crystal	symmetry	case	method	remark	result
bare (010) face of beta-Ga2O3	-	surface Ga atom (bonded to H and 3 O; 0.1 Å above the adsorbate-free surface's top heavy atom) beside reacted H2 (split into H (on Ga) and H (on O)), coverage 0.73 per nm²	r²SCAN on r²SCAN+rVV10 geometries	the surface is metastable, as it has a lower form; other products may be lower	ground-state QTAIM charge of Ga 1.66 e; final-state Bader charge of Ga, including the core-hole charge 2.04 e
α-aluminium oxide	-	vacancy on the O sublattice next to C incorporated on the Al sublattice (VO–CAl), net spin 1 μB at charge +2 and 0 μB at charge +1	DD-r²SCAN	one charge is never the lowest (negative U)	configuration-coordinate difference ΔQ between the q = +2 and q = +1 equilibrium geometries 4.75 amu^½ Å; largest atomic displacement between the +2 and +1 charge states 1.04 Å
hexagonal lanthanum(III) oxide	P-3m1, no. 164	Y incorporated on the La sublattice next to Ge incorporated on the La sublattice (YLa–GeLa), charge 0, spin 1/2, about Cs symmetry, nucleus: La with 7 O at 2.38 to 2.72 Å, 3.91 Å from the atom with the most spin, mean of 2 alike	HSE	this charge is never the stable one	net spin within the atom's Voronoi cell 0.004 electrons; atomic d spin population ρd (PAW sphere) 0.002 electrons; f-projected spin magnetization within the atom's PAW sphere 0.001 electrons
gas-phase reaction Ru(CH2CHCH2)2(cod) + SiH4 → Ru(CH2CHCH2)(SiH3)(cod) + CH3CHCH2	-	cod: 1,5-cyclooctadiene	transition-state theory with Eckart tunneling on ωB97M-V//ωB97X-D3(BJ)	not checked against measurements; part of the path wasn't followed, so the barrier may be higher	log₁₀[k∞(100 °C)/(cm³ molec⁻¹ s⁻¹)] -23.3; log₁₀[k∞(200 °C)/(cm³ molec⁻¹ s⁻¹)] -21.1; log₁₀[k∞(300 °C)/(cm³ molec⁻¹ s⁻¹)] -19.6; log₁₀[k∞(400 °C)/(cm³ molec⁻¹ s⁻¹)] -18.6
interstitial O near the interface of HfO2/SiO2 on Si(001)	-	1.9 Å into the amorphous HfO2 from interface 2, the first interface of SiO2 with HfO2, bonded to 2 Hf + 1 O at charge 0, bonded to 3 Hf at charge -2, Fermi level at the VBM of Si, against O2 molecules	HSE	one site in one model; not checked against measurements	formation energy, charge state 0 0.45 eV; formation energy, charge state -2 -2.30 eV
gaseous SnF4(OMe2)	-	name: (dimethyl ether)tetrafluorotin	binary-encounter-Bethe (BEB) theory on Hartree-Fock orbitals with an ωB97M-V threshold	this method missed its lab check	maximum of the total ionization cross section σ_ion(E) for electron collisions 12.7 Å²
N replacing O, plus added H, near the interface of an amorphous Al2O3 layer on amorphous InGa3Zn2O8	-	2.5 Å into the amorphous InGa3Zn2O8 from interface 1	HSE	one site in one model; includes a wider rearrangement of the stack; the passivant doesn't stay bonded at the defect; not checked against measurements	detachment energy of hydrogen as a free atom, with the charge state staying at +1 3.50 eV
pristine Mo(110) slab	-	band of the antisymmetric Si-F stretch of F bonded to Mo and Si (one mode per cell) at the reacting site before the step F* + SiF3* → SiF4 (earlier: SiF4 dissociates at its bond to F), 1.1 nm² cell	rev-vdW-DF2	-	average interatomic distance in the bonds that stretch 1.682 Å
clean RuO2(110)	-	recoil ejection of O from the surface, kick along the outward normal to the O atom, which has 2 O-Ru bonds to the surface and is outermost, 1.18 nm² cell at 0 K, one trajectory after a recoil of 6.021 eV	r²SCAN molecular dynamics	-	local magnetic moment in the atomic spheres of the O at 6.6 fs 0.37 μ_B; local magnetic moment in the atomic spheres of the O at 14.87 fs 0.91 μ_B; local magnetic moment in the atomic spheres of the O at 26.24 fs 1.14 μ_B; local magnetic moment in the atomic spheres of the O at 39.36 fs 1.35 μ_B; local magnetic moment in the atomic spheres of the O at 60.36 fs 1.47 μ_B
zinc-blende AlP	F-43m	Ir on Al's site	DD-RSH-CAM	-	closest iridium–phosphorus distance, charge state -1 2.33 Å; Ir displacement from the ideal lattice site, charge state -1 0.01 Å
WN (tungsten mononitride)	Pm-3m, no. 221	interstitial B atom (B_i), under 1 bar each of B2H6 and H2, if no compound forms	PBEsol on rescaled r²SCAN geometries	not checked against measurements; beyond the dilute limit, so only a formal value	log₁₀ ceq (dissolved B atoms per host atom, T = 100 °C) 8.5; log₁₀ ceq (dissolved B atoms per host atom, T = 400 °C) 6.5; log₁₀ ceq (dissolved B atoms per host atom, T = 800 °C) 5.7
zincblende gallium monoarsenide	F-43m, no. 216	Ir incorporated on the Ga sublattice (IrGa), in its lowest form at each charge	HSE	the spin is unsure	acceptor ionization energy (0/-) 0.83 eV; pressure coefficient of ε(0/-1) − EV 9 meV/GPa; pressure coefficient of the (0/-1) transition level relative to the conduction band, as depth below the CBM 108 meV/GPa
HfO2 on Si(001)	-	Si atom (bonded to 1 O at 1.60 Å, 1 F at 1.67 Å and 2 Si at 2.33 to 2.36 Å; bonded to the added F; 0.5 Å into the Si from the interface) at an O vacancy with added F (charge +1; 0.5 Å into the amorphous HfO2 from the interface) in a stack	PBEsol ΔSCF on HSE06 geometries	atoms' shifts narrowly missed their lab check; one small model of the interface; the frozen core made Si's shifts 12% too large in test molecules	Si 2p core-level shift relative to the mean binding energy inside defect-free Si 1.87 eV; Si 2p initial-state shift with respect to the average binding energy in the interior of the silicon without the defect 1.25 eV; Si 2p final-state shift, referenced to the mean peak position in the interior of the pristine Si 0.62 eV
pristine (111) facet of Al	-	ordered monolayer of the thiol C6HF5S (R-SH → RS* + ½ H2, R = pentafluorophenyl), 4.15 molecules per nm², 2 per cell	rev-vdW-DF2	this kind of calculation missed its lab check; such tilts were far too large	average chain tilt angle with respect to the surface normal 16 °
wurtzite aluminium nitride	P6_3mc, no. 186	antisite Al on the N sublattice (AlN), net spin 1 μB at charge +3 and 0 μB at charge +2, in a metastable form at charge +2	r²SCAN	one charge is never the lowest (negative U); such energies were too low in their lab check	vertical optical emission energy, conduction band to defect, charge +3 before capture 2.09 eV; E_opt (vertical), electron photoionization to the conduction band from charge +2 3.74 eV; vertical optical emission energy, defect to valence band, charge +2 before capture 1.17 eV; vertical photoionization energy for hole emission from charge state +3 2.82 eV
4H-SiC	P63mc	As on Si's site next to Cl on C's site, 4H polytype, charge +2, Cs symmetry	PBEsol at r²SCAN's lattice	-	mean Cl–Si distance (defect Cl to 3 Si neighbours) 2.249 Å